Computed values

| Formula | System | Method | Remark | Result |
|---|---|---|---|---|
| bare (0001) face of ruthenium | reaction HfCpCl3 → C5H4Cl3Hf* + H* (by C-H scission; HfCpCl3 = trichloro(cyclopentadienyl)hafnium) at a full inhibitor layer of acetylacetone (enol) (bound by Hacac → C5H7O2* + ½ H2; 2.5 per nm²), 1.57 nm² supercell | r2SCAN+rVV10 | the inhibitors move aside, over an unknown barrier | reacting C-H distance at the transition state 1.34 Å; reacting H-Ru distance at the transition state 1.76 Å; reacting C-Ru distance at the transition state 2.24 Å |
| bare (110) face of tungsten | reaction HfCp(OMe)3 → C8H13HfO3* + H* (by C-H scission; HfCp(OMe)3 = (cyclopentadienyl)trimethoxohafnium) at a full inhibitor layer of (dimethylamino)trimethylsilane (bound by SiMe3(NMe2) → SiC5H14N* + ½ H2; 2.0 per nm²), 1.48 nm² supercell | r2SCAN+rVV10 | the inhibitors move aside, over an unknown barrier | reacting C-H distance at the transition state 1.30 Å; reacting H-W distance at the transition state 1.79 Å; reacting C-W distance at the transition state 2.56 Å |